CsIr₂Al₉ (P4/mbm); r2SCAN; density 4.79 g/cm³; energy above competing phases 123 meV/atom; cohesive energy 4.32 eV/atom; states at Fermi level 0.37 per eV per atom
CaMgS₂ (R3̄m); r2SCAN+rVV10; density 2.66 g/cm³; energy above competing phases 27 meV/atom; cohesive energy 4.61 eV/atom
LiSiAsSe (Pca2₁); r2SCAN+rVV10; density 3.57 g/cm³; energy above competing phases 32 meV/atom; cohesive energy 3.72 eV/atom
Te₂₄O₄₉ (P1); r2SCAN+rVV10; density 5.82 g/cm³; energy above competing phases 36 meV/atom; cohesive energy 3.80 eV/atom
La15Cu16AlO48 (Cm); r2SCAN+U; density 7.00 g/cm³; energy above competing phases 53 meV/atom
TaNb₄S₄ (I4/m); PBEsol; density 7.47 g/cm³; energy above competing phases 2 meV/atom; states at Fermi level 0.46 per eV per atom
TlInP₂ (I4̄2d); r2SCAN; density 5.94 g/cm³; energy above competing phases 106 meV/atom; cohesive energy 2.93 eV/atom
Cu₃As (Pm3̄m); r2SCAN; density 8.66 g/cm³; energy above competing phases 46 meV/atom; cohesive energy 3.60 eV/atom; states at Fermi level 0.28 per eV per atom [observed: Cu3As (hexagonal): density = 8 g/cm³]